First-principles data

r2SCAN-L gives intermetallic Ru6IrAg (space group P4/mmm) a density of states within about 0.4 eV of the Fermi energy of 1.206 states/eV per atom.
r2SCAN gives a neutral aluminum vacancy defect (Vac_Al) (next to 9 Al, 2 La and 1 Rh) in intermetallic LaRhAl11 (space group P-1) (26-atom cell) a density of states within about 0.4 eV of the Fermi energy of 0.385 states/eV per atom.